Simulation summary

According to PBE, CuGaO2 (R3m) has a density of states within about 0.2 eV of the Fermi energy of 0.382 states/eV per atom and a Fermi velocity averaged over the Fermi surface of 1.747 10⁵ m/s.

At the r²SCAN level, Cd3Hg2S4Se (R3m) shows a reciprocal of the direction-averaged inverse hole effective mass of 0.159 m_0.

At the PBE level, Al5Co2Ir3 (C2/m) shows an average distance from the Ir site to its 8 nearest neighbors of 2.574 angstrom.

At the PBE level, RbAsF6 (rubidium hexafluoroarsenate) (R-3) (-0.8% uniaxial strain along [0001]) shows an atomic volume of 17.9 Å³/atom.

At the LDA level, As2BaCa2 (P-3m1) shows an elastic constant C33 of 54.27 GPa and an elastic constant C44 of 32.33 GPa.

At the PBEsol level, C11b AlCr2 (I4/mmm) shows a density of states within about 0.2 eV of the Fermi energy of 0.857 states/eV per atom and a Fermi velocity averaged over the Fermi surface of 2.731 10⁵ m/s.

According to r²SCAN, BiLiO6Zr2 (R3) has a theoretical min. direct gap of 3.526 eV.

According to PBE+U, Co7CuO16V4 (Pmm2) has a largest local spin magnetic moment μ_spin of 2.860 Bohr magnetons.